Calculated properties

| Formula | Space group | Functional | Result |
|---|---|---|---|
| Zr5RhSb3 | P63/mcm | r²SCAN | closest Zr–Rh contact distance 2.70 Å; shortest Zr–Zr bond length 2.92 Å; closest Zr–Sb contact distance 2.98 Å |
| Na5V7O14 | P1 | r2SCAN+U | closest V–O contact distance 1.85 Å; closest Na–O contact distance 2.32 Å |
| SrAg3Ge | P4/nmm | r²SCAN | closest Ag–Ge contact distance 2.60 Å; closest Sr–Ag contact distance 3.29 Å |
| RbSbBr6 | C2/c | r2SCAN+rVV10 | closest Sb–Br contact distance 2.57 Å; closest Rb–Br contact distance 3.63 Å |
| C17H10AgF5N4O2 | P-1 | r2SCAN+rVV10 | closest C–H contact distance 1.08 Å; closest C–O contact distance 1.23 Å; closest C–N contact distance 1.32 Å; closest C–F contact distance 1.33 Å; shortest C–C bond length 1.38 Å; closest Ag–N contact distance 2.27 Å |
| Ag2Au8Zn3 intermetallic | Cmmm | r²SCAN | closest Au–Zn contact distance 2.56 Å; closest Ag–Au contact distance 2.79 Å |
| Ni4Al11 intermetallic | P-1 | r²SCAN | closest Ni–Al contact distance 2.32 Å |
| Ra2BrCl3 | P-4m2 | r2SCAN+rVV10 | closest Ra–Cl contact distance 3.25 Å; closest Ra–Br contact distance 3.31 Å |
| potassium barium magnesium antimonide K2BaMgSb2 | Pmc21 | r2SCAN+rVV10 | closest Mg–Sb contact distance 2.96 Å; closest K–Sb contact distance 3.38 Å; closest Ba–Sb contact distance 3.45 Å |
| V5Fe4Zn intermetallic | P4/mmm | r²SCAN | closest V–Fe contact distance 2.49 Å; closest V–Zn contact distance 2.67 Å |
| barium iron hafnium oxide Ba3Fe2HfO9 | P-3m1 | r2SCAN+U | closest Fe–O contact distance 1.96 Å; closest Hf–O contact distance 2.08 Å; closest Ba–O contact distance 2.80 Å |
| Pd4PtAu3 intermetallic | I4/mmm | r²SCAN | closest Pd–Au contact distance 2.79 Å; closest Pd–Pt contact distance 2.79 Å; shortest Au–Au bond length 2.83 Å |
| Sr2ZnF6 | Cmce | r²SCAN | closest Zn–F contact distance 1.92 Å; closest Sr–F contact distance 2.39 Å |
| rubidium copper bromide Rb2Cu3Br8 | P-1 | r2SCAN+rVV10 | closest Cu–Br contact distance 2.39 Å; closest Rb–Br contact distance 3.37 Å |
| Ca3NiAl3Ge2 | P-62m | r²SCAN | closest Ni–Al contact distance 2.67 Å; closest Al–Ge contact distance 2.74 Å; closest Ca–Ni contact distance 2.88 Å |
| Ba3SrCa3 | P6/mmm | r²SCAN | shortest Ca–Ca bond length 3.83 Å; shortest Sr–Sr bond length 3.83 Å; shortest Ba–Ba bond length 3.86 Å |